First-principles data

HSE06 gives CoTa2S6 in C2/m a calculated band gap of 0.44 eV.

r²SCAN shifted to the HSE06 gap gives zinc beryllium selenide (ZnBeSe<sub>2</sub>) in R3m a RI (long-wavelength limit) of 2.40, an electronic dielectric constant of 5.77, a 589 nm refractive index of 2.51, a static electronic birefringence of 0.032, a refractive-index anisotropy at 589 nm of 0.036 and an Abbe number V<sub>d</sub> of 18.

r²SCAN+rVV10 shifted to the HSE06 gap predicts that C<sub>18</sub>H<sub>14</sub>N<sub>2</sub>O<sub>2</sub> in P-1 has a direct optical absorption onset E<sub>onset</sub> at 1 μm⁻¹ of 3.62 eV, a calculated blueshift of the absorption onset from the bandgap of 0.12 eV, a direct optical absorption onset E<sub>onset</sub> at 10 μm⁻¹ of 3.73 eV, an α<sub>dir</sub>(589 nm) of 0.00 per μm and an ideal solar cell efficiency η (thickness L = 0.5 μm, direct absorption) of 0.7 %.

r2SCAN gives CaPuO<sub>2</sub>(SeO<sub>3</sub>)<sub>2</sub> in P-1 a magnetic moment of 0.17 Bohr magnetons per atom.

r2SCAN predicts that Mg6AlSn in Amm2 has a Drude plasma frequency of 6.20 eV, a v<sub>F</sub>,rms of 9.64 ×10⁵ m/s, an interconnect figure of merit ρλ of 13.0 ×10⁻¹⁶ Ω m², a lowest free-carrier plasma energy of 5.95 eV, a maximum plasma frequency of 6.63 eV and a ρλ product along the best axis of 11.6 ×10⁻¹⁶ Ω m².

r2SCAN predicts that Pd<sub>7</sub>P<sub>2</sub>Te in I4/mmm has a R at λ = 450 nm of 45 %, a R at λ = 550 nm of 46 %, a R at λ = 633 nm of 50 % and a R at λ = 650 nm of 52 %.

r²SCAN+U predicts that Sr4MgV3O12 in I4/mmm has a first-neighbor distance r(V–O) of 1.80 Å, a first-neighbor distance r(Mg–O) of 2.04 Å and a first-neighbor distance r(Sr–O) of 2.73 Å.

r²SCAN+rVV10 gives KGdCdTe3 in Cmcm a number of 3p electrons per potassium atom in filled states of 6.0, an occupied K 3p band centre relative to the VBM of -13.96 eV, a number of 5d electrons per gadolinium atom in filled states of 1.9, a number of 4f electrons per gadolinium atom in filled states of 7.1, an occupied Gd 4f band centre relative to the VBM of -5.22 eV and a number of 4d electrons per cadmium atom in filled states of 10.

r²SCAN+rVV10 shifted to the HSE06 gap predicts that CsTlRhCl6 in P312 has a direct optical absorption onset E<sub>onset</sub> at 10 μm⁻¹ of 1.84 eV and an ideal solar cell efficiency η (thickness L = 0.5 μm, direct absorption) of 8.4 %.

r2SCAN gives intermetallic FeNi<sub>15</sub>Zn<sub>4</sub> in P4/mmm a number of 3d electrons per iron atom in filled states of 6.6, an occupied Fe 3d band center relative to the Fermi level of -3.54 eV, a number of 3d electrons per nickel atom in filled states of 8.9, an occupied Ni 3d band center relative to the Fermi level of -1.97 eV, a number of 3d electrons per zinc atom in filled states of 10 and an occupied Zn 3d band center relative to the Fermi level of -7.27 eV.

r2SCAN gives NdCuSb2 in P4/nmm an imaginary part of the interband dielectric function at 0.5 eV of 21, an imaginary part of the interband dielectric function at 0.75 eV of 22, an imaginary part of the interband dielectric function at 1 eV of 18, an imaginary part of the interband dielectric function at 1.25 eV of 14, an imaginary part of the interband dielectric function at 1.5 eV of 15 and an imaginary part of the interband dielectric function at 2 eV of 16.

r2SCAN predicts that molybdenum nickel silicide (MoNi<sub>2</sub>Si<sub>3</sub>) in Pmc2<sub>1</sub> has a L* value of 74, a CIE a* of 0.00, a CIELAB b* of 3 and a C* of 3.